With PBE+D3(BJ), we obtain for an atomically thin sheet of rhombohedral ordered In0.5Ga0.5Se (R3m) (1-layer) an average distance from each atom to its closest neighbor of 2.575 Å, a vertical height h between the lowest and highest atoms of 5.129 Å and an a of 3.897 Å.

With DFT-PBE, we obtain for the orthorhombic cobalt copper silicide CoCuSi2 (100) surface (Pmn21) (thickness t = 12.0 Å) an average distance from each atom to its closest neighbor of 2.274 Å, a height difference between the highest and lowest nuclei in the film of 10.22 Å and a closest atom–atom distance of 2.216 Å.

With DFT (LDA), we obtain for the FeSi-type RuSi (001) surface (P213) (thickness t = 4.7 Å) an average distance from each atom to its closest neighbor of 2.362 Å, a height difference between the highest and lowest nuclei in the film of 2.993 Å and a closest atom–atom distance of 2.359 Å.

Calculations on the hexagonal molybdenum nitride MoN (10-10) surface (P63/mmc) (thickness t = 4.9 Å) with DFT-PBEsol yield an average distance from each atom to its closest neighbor of 2.070 Å, a height difference between the highest and lowest nuclei in the film of 3.792 Å and a closest atom–atom distance of 2.065 Å.